{"formula": "SnZnSe2", "sg": "R3m", "case": "sheet, 1 layer", "xc": "rev-vdW-DF2", "remark": "doubtful", "ionization energy [eV]": 6.37}
{"formula": "CuLiS", "sg": "#194", "case": "(11-20) facet, 9.7 Å thick film", "xc": "DFT-r2SCAN", "ionization energy [eV]": 5.64}
{"formula": "1T-HfS2", "sg": "#164", "case": "2D form, 1-layer", "xc": "optB86b-vdW", "ionization energy [eV]": 6.47}
{"formula": "Hg3Cd2ZnS3Te3", "sg": "#8", "case": "(010) facet, 13.0 Å thick film", "xc": "r2SCAN+rVV10", "ionization energy [eV]": 5.54}
{"formula": "YAlInN3", "sg": "P3m1", "case": "(11-20) surface, 6.5 Å film", "xc": "DFT-PBE", "ionization energy [eV]": 3.65}
{"formula": "RbF", "sg": "#225", "case": "(001) facet, 10.9 Å thick film", "xc": "DFT-PBEsol", "ionization energy [eV]": 5.42}
{"formula": "BiSb5Se6Te3", "case": "sheet", "xc": "DFT-HSE06", "ionization energy [eV]": 5.93}
{"formula": "ordered GaTe0.25Se0.75", "sg": "#10", "case": "2D form, 1-layer", "xc": "PBE+D3(BJ)", "remark": "doubtful", "ionization energy [eV]": 5.38}
{"formula": "BiNa2SbO4", "sg": "#5", "case": "(100) facet, 11.8 Å thick film", "xc": "DFT-PBE", "ionization energy [eV]": 5.48}
{"formula": "BaTeS2", "sg": "#113", "case": "(100) facet, 10.8 Å thick film", "xc": "DFT-PBE", "ionization energy [eV]": 5.05}
{"formula": "GeSb2Te4", "sg": "#160", "case": "2D form, 1-layer", "xc": "r2SCAN+rVV10", "remark": "doubtful", "ionization energy [eV]": 4.70}
{"formula": "alpha-cristobalite SiO2", "sg": "#96", "case": "(001) facet, 12.0 Å thick film", "xc": "HSE06@PBE", "ionization energy [eV]": 9.28, "measured": "SiO2 (amorphous): ionisation energy = 9.4 eV"}